DFT results

Calculations on NH$_{4}$In$_{4}$I$_{5}$ (Cmm2, #35) with DD-RSH-CAM with spin-orbit coupling yield a calculated electronic band gap of 2.05 eV.
Calculations on Sr$_{2}$HfZrSe$_{2}$S$_{4}$ (P2$_{1}$/m, #11) with r²SCANh yield an enthalpy of formation of -2.05 eV atom⁻¹.